Calculated properties

amorphous multicomponent oxide with In, Ga and Zn cations in a mole ratio of 2:1:1, O atom (bonded to 1 In, 1 Ga and 2 Zn; 2.80 Å from the defect) at an O vacancy holding one H (charge -1; as H on metal; the missing O was bonded to 2 In and 1 Ga; nearest metals In at 1.9 Å, Ga at 2.1 Å, In at 2.3 Å, Zn at 2.7 Å and Zn at 3.2 Å)
functional: r²SCAN
remark: not checked against measurements; a learned potential made the glass; it may ionize in a larger cell; metals trap two of the electrons, and in HSE06 such forms are almost never as stable as charge +1; without the cell's charged background, about 0.2 eV higher per unit of positive charge; with the core hole its sign may differ
initial-state ΔBE(O 1s) vs. the O mean in the defect-free film: 0.48 eV
initial-state O 1s core-level binding energy shift relative to the same atom in the defect-free structure: -0.08 eV

OH-terminated amorphous HfO2 (6.7 OH nm⁻²), tetrakis(dimethylamido)hafnium adsorbed on a full inhibitor layer of (diethylamino)trimethylsilane (bound by SiMe3(NEt2) + H* → SiC3H9* + C4H11N; 2.5 per nm²), less one molecule per cell,, 1.19 nm² periodic slab model
functional: rev-vdW-DF2//r2SCAN+rVV10
remark: not checked against measurements; one patch of a glass that a learned potential made
E_ads of the molecule (negative = bound): -0.90 eV

Ru(cyclo[CCHCHCHCH])Cp adsorbed on Ru(0001)
functional: r2SCAN+rVV10//rev-vdW-DF2
remark: the same calculation in rev-vdW-DF2 missed its lab check
formation energy, ΔE_form, using solid Ru, CH4 gas and H2 gas as references: 10.06 eV

otherwise clean GaAs(111)B-2×2, reaction H* → H(g) (desorption of a radical) at a surface As adatom, a neighbouring As bears nothing, 1.66 nm² cell
functional: r2SCAN+rVV10
remark: not checked against measurements; the surface rearranged as it relaxed
ΔE_des: 1.29 eV